Calculated properties

Rb₃Y₂ScSe₂S₄ in P3̄m1, trigonal
functional: r2SCAN with the gap of HSE06, with independent particles
thin-film extinction coefficient (k) at λ = 193 nm: 0.92
thin-film refractive index (n) at λ = 193 nm: 2.20